Computed values

gaseous W(CO)5(NMe3)⁻, doublet, anion of: pentacarbonyl(trimethylamine)tungsten by ωB97X-D3(BJ) → shortest W-C distance (center to ligand) 1.948 Å, longest W-C distance (center to ligand) 2.036 Å, W-N distance 2.744 Å, smallest C-W-C angle 89 degrees, largest C-W-C angle 174 degrees, smallest C-W-N angle 85 degrees